Crystal; Symmetry; System; Functional; Remark; Result
amorphous Ga-Zn oxide (Ga:Zn = 1:2); -; "O atom (bonded to 1 Ga and 3 Zn; 3.74 Å from the defect) at interstitial H (charge -1; as a hydroxyl; nearest metals Zn at 2.2 Å, Zn at 2.4 Å, Zn at 2.5 Å, Zn at 2.6 Å and Zn at 2.7 Å)"; r2SCAN; "such values missed their lab check; a learned potential made the glass; metals trap two of the electrons, and in HSE06 such forms are almost never as stable as charge +1; includes a lasting rearrangement of the glass"; "electric quadrupole coupling constant C_Q of the O-17 nucleus 2.69 MHz; quadrupolar asymmetry parameter ηQ 0.29"
2H-MoS₂; P6₃/mmc, No. 194; Hᵢ–Se_S center, 2H polytype, at the measured lattice, charge 0, C1 symmetry, local vibrational mode: the 3rd highest of 3, a bend or wag of H across its bond to S; RPBE; -; wave number within the harmonic approximation 486 cm-1
amorphous In-Ga-Zn oxide (In:Ga:Zn = 3:1:1); -; "In atom (bonded to 6 O; 3.73 Å from the defect) at an O vacancy holding two H (charge +2; as one H on metal and a hydroxyl; the missing O was bonded to 4 In; nearest metals In at 2.1 Å, In at 2.5 Å, In at 2.6 Å, In at 3.1 Å and In at 3.7 Å)"; r2SCAN; "such values missed their lab check, which had only other elements; a learned potential made the glass"; "QCC C_Q for In-115 -188 MHz; quadrupolar asymmetry parameter ηQ 0.62"
hydroxylated α-cristobalite SiO₂(101) (single silanols, 4.9 OH/nm²); -; "reaction Ga-O-H* + GaMe3 → Ga-O-GaMe2* + CH4 (next cycle's ligand exchange; following O-H* + GaMe3 → O-GaMe2* + CH4 and then O-GaMe2* + H2O → O-GaMe(OH)* + CH4 and then O-GaMe(OH)* + H2O → O-Ga(OH)2* + CH4; the grafted Ga is bonded to one O and one OH of the surface), A_cell = 1.63 nm²"; transition-state theory on rev-vdW-DF2//r2SCAN+rVV10; "r2SCAN+rVV10 missed its lab check on barriers; a higher saddle may lie on the way; a lower path may exist; the starting surface has a lower form"; "log10 of the gas-surface reaction rate per available site (s⁻¹) at a reactant partial pressure of 1 Torr and 100 °C -0.3; log10 of the gas-surface reaction rate per available site (s⁻¹) at a reactant partial pressure of 1 Torr and 200 °C -0.1; log10 of the gas-surface reaction rate per available site (s⁻¹) at a reactant partial pressure of 1 Torr and 300 °C 0.1; log10 of the gas-surface reaction rate per available site (s⁻¹) at a reactant partial pressure of 1 Torr and 400 °C 0.3; log10(k/s⁻¹) from the adsorbed state at 100 °C 2.4; log10(k/s⁻¹) from the adsorbed state at 200 °C 4.8"
ZrSi₂; Cmcm, No. 63; Li diffusing interstitially, unit cell chosen so that c < a < b; r2SCAN; -; "Bader charge on Li at the saddle point 0.81 e; μ(Li) at the transition state 0 μB; V_rel (saddle point) 14.5 Å³; shortest Li-Si interatomic distance at the saddle point 2.26 Å; shortest Li-Zr interatomic distance at the saddle point 2.69 Å"
GaAs; -; v_As–Si_As center, N↑ − N↓ equivalent to 1 μB at q = -1 and 0 μB at q = -2, higher-lying local minimum at q = -1; DD-r2SCAN; "one charge is never the lowest (negative U); the pair isn't bound at some charges"; "ΔQ (-1/-2) 9.96 amu^½ Å; maximum atomic displacement between charge states -1 and -2 0.78 Å"
TiC; Fm3̄m, No. 225; Ca diffusing by the vacancy mechanism, Ti sublattice, paired with V_Ti, rich limits at the elemental references or the onset of spontaneous vacancy formation, other compounds not considered; r2SCAN; "this method missed its lab check; an upper bound; a lower path may be missing; diffusion in real samples may be far faster"; "activation energy for diffusion including vacancy formation in the titanium-rich limit 8.03 eV; activation energy for diffusion including vacancy formation in the carbon-rich limit 7.22 eV"
monoclinic ZrO₂; P2₁/c, No. 14; C_O, O site, CN = 3 (Zr), d_avg = 2.09 Å, M = 1 μB (q = +5), 0 μB (q = +4), metastable at q = +4; r2SCAN; "it has rearranged away from the named sites; one charge is never the lowest (negative U); the host also self-traps holes; such barriers missed their lab check, and real ones can be far lower"; "classical hole trapping barrier from configuration-coordinate potential energy curves, defect charge +4 before capture 0.01 eV; Marcus barrier for hole capture in charge state +4 0.02 eV"
zircon (ZrSiO₄); -; Y_Zr–Y_Zr center, global-minimum configuration found for each charge state; HSEsol; "the spin is unsure; the supercell may bias an open shell's anisotropy; not checked against measurements"; "formation energy sensitivity to equibiaxial tensile strain in the (001) plane for the defect with charge 0, ∂E_form/∂ε -348 meV/%; strain sensitivity of the defect formation energy under [100] uniaxial tensile stress, signed minimum over orientations (q = 0) -209 meV/%; dE_f/dε for uniaxial stress ∥ [100] (ε > 0 in tension, q = 0, max. over orientations) -121 meV/%"
reaction SiH3N(CH3)2* → N(CH3)2* + SiH3* on Ru/Si-terminated CsCl-type RuSi(110) precovered with 6.2 CO per nm²; -; slab cell with a surface area of 0.97 nm²; r2SCAN+rVV10//rev-vdW-DF2; "the same calculation in rev-vdW-DF2 missed its lab check on clean surfaces' barriers; the surface itself rearranges; an adsorbed state may be short-lived; no saddle was found on the path"; activation energy along the proposed path, from the adsorbed reactant 0.61 eV
hydroxylated monoclinic HfO2(-111), with 2.3 terminal OH, 2.3 bridging OH and 2.3 H2O per nm²; -; "C atom (in C4F5; bonded to 2 C and F; C-C 1.33 to 1.43 Å, C-F 1.36 Å) of reacted hexafluorobutadiene (split into F (on Hf) and C4F5 (on O)), coverage 0.76 per nm²"; HSE06 ΔSCF on r2SCAN+rVV10 geometries; "its lab check passed, but had no case like this; other products may be lower"; C 1s BE (vs. E_vac of the adsorbate-free surface, one-point calibration to experiment) 292.38 eV
bixbyite In₂O₃; -; N_O–Ga_In center, charge +3, spin 1, on the In site with 6 O at a mean 2.19 Å, about C1 symmetry, nucleus: O with 1 Ga at 1.97 Å and 3 In at 2.19 to 2.24 Å, 2.99 Å from the atom with the most spin; r2SCAN on HSE06 geometries; "the ground state is unsure; in a test radical the isotropic part was over 25% off the all-electron value"; "¹⁷O hyperfine coupling (Axx + Ayy + Azz)/3 -4.64 MHz; anisotropic part b of the ¹⁷O hyperfine interaction (A∥ = a_iso + 2b) -2.68 MHz"
bond cleavage in adsorbed SiBr₂Cl yielding SiBr₂* + Cl* on the Mo/Si termination of tetragonal MoSi₂(110); -; -; r2SCAN+rVV10//rev-vdW-DF2; "the same calculation in rev-vdW-DF2 missed its lab check; the saddle has no imaginary mode on a rigid slab"; reaction barrier measured from the adsorbed reactant 0.34 eV
AlN(0001) slab with its topmost Al atoms present as 75% Al–OH and 25% Al–H₂O; -; "band of the Al-O stretch of OH bonded to Al (mixed with the motion of the slab's own bonds; the lower in wavenumber of 2 such; 8 modes per cell), 1.0 nm² per periodic cell"; r2SCAN+rVV10; the slab has an unscreened polarization field; bond length averaged over the stretching bonds 1.762 Å
diamond cubic Si; Fd-3m; Au on Si's site next to Te on Si's site, charge 0, spin 1/2, about Cs symmetry, nucleus: Si with 4 Si at 2.36 to 2.37 Å, 3.81 Å from the atom with the most spin, mean of 2 alike; PBEsol on HSE06 geometries; the isotropic part lacks core polarization; "Fermi-contact hyperfine coupling a for silicon-29 -17.1 MHz; axial component b of the ²⁹Si hyperfine tensor (A∥ = a + 2b) -3.51 MHz"
AlH3(N(CH3)3) adsorbed on Al/Cu-terminated η2-CuAl(001) (axes b < c < a); -; -; rev-vdW-DF2; this method missed its lab check; "adsorption energy ΔE_ads (exothermic negative) -2.17 eV; formation energy w.r.t. Al(s) + CH₄(g) + NH₃(g) + H₂(g) 0.43 eV"
gaseous Ge(SiH3)4; -; name: tetrakis(silyl)germane; binary-encounter-Bethe (BEB) theory on G0W0 levels//ωB97X-D3(BJ); this method missed its lab check; maximum total ionisation cross section by electron impact 23.1 Å²
amorphous oxide of In and Zn in the atomic ratio 1:1; -; "O atom (bonded to 2 In and 2 Zn; 3.26 Å from the defect) at an O vacancy (charge +2; the missing O was bonded to 4 In; nearest metals In at 1.7 Å, In at 2.5 Å, In at 2.7 Å, In at 2.7 Å and Zn at 3.5 Å)"; HSE06 on r2SCAN geometries; "such values missed their lab check; a learned potential made the glass; the structure isn't a minimum in HSE06"; electric quadrupole coupling constant C_Q of the O-17 nucleus 2.44 MHz
gaseous Sr(OH); -; name: hydroxostrontium; binary-encounter-Bethe (BEB) theory on G0W0 levels//ωB97X-D3(BJ); not checked against measurements; "total ionisation cross section σ_ion for 50 eV electrons 7.64 Å²; total ionisation cross section σ_ion for 70 eV electrons 7.26 Å²; total ionisation cross section σ_ion for 100 eV electrons 6.56 Å²; total ionisation cross section σ_ion for 200 eV electrons 4.81 Å²; total ionisation cross section σ_ion for 500 eV electrons 2.70 Å²; total ionisation cross section σ_ion for 1000 eV electrons 1.61 Å²"
vacant O site near the interface of orthorhombic-phase Hf₀.₅Zr₀.₅O₂(100) on amorphous Al₂O₃; -; 0.8 Å into the orthorhombic Hf0.5Zr0.5O2 from interface 1, total charge 0, reaction: the O vacancy + H2 → 2 H on its cations; RPBE + transition-state theory with a kT/h prefactor; "one path at one site in one model; the bonds that change differ from those named; a carrier stays in the bands, so the reacting atoms have another charge; not checked against measurements"; "log10(k_rev/s⁻¹) with zero-point energy correction at 125 °C 7.1; log10(k_rev/s⁻¹) with zero-point energy correction at 400 °C 9.7"
gas-phase ion-pair formation e⁻ + GaCl2(hfac) → GaCl2⁺ + hfac⁻ + e⁻; -; hfac: hexafluoroacetylacetonato; ωB97M-V//ωB97X-D3(BJ); not checked against measurements; thermochemical onset at 0 K 8.49 eV
TiSi2; Cmcm; interstitial O; RPBE + defect scattering theory; not checked against measurements; orientationally averaged specific residual resistivity (dilute limit) 33.4 μΩ cm per at.%
[Co(C₄H₃O₆)(H₂O)₃] dissolved in water; -; "octahedral, singlet, ligand bound by 1 alcohol O and 2 carboxyl O, protonated at alcohol O; ligand, in any protonation state: L-tartrate"; B3LYP-D4/C-PCM with 12 explicit outer waters; -; "mean bond length from Co to the ligand's alcohol O 1.872 Å; Co–O(ligand carboxyl) bond distance (mean) 1.905 Å; mean Co–O(water) bond distance 1.947 Å; number of H-bonds donated to outer-shell waters 6; number of HOH···solute hydrogen bonds from the outer waters 6"
reaction N2H4* → 2 NH2* on Ru(0001) precovered with 2.0 tmm per nm²; -; 1.02 nm² cell, tmm: trimethylenemethane; rev-vdW-DF2; not checked against measurements; reaction energy with each species adsorbed separately -1.83 eV